rhombohedral ordered Cd0.6Hg0.2Zn0.2S (space group R3m)
functional: PBEsol+D3
remark: doubtful: it includes the strain energy of another functional's geometry
formation energy from the elements: -0.64 eV per atom